Formula, Space group, Case, Method, Result
Ag3CuIn8, "P422, no. 89", "neutral Cu antisite on the Ag site (site 1 of 3), supercell of 24 atoms", DFT (PBEsol), N(E) within ~0.4 eV of EF 0.376 states/eV per atom
HgZn2Te3, "Pm, no. 6", "neutral Zn vacancy (site 4 of 4), 24-atom supercell, referenced to the pure elements", r2SCAN+D3(BJ)-ATM+SOC, formation energy E_f 2.09 eV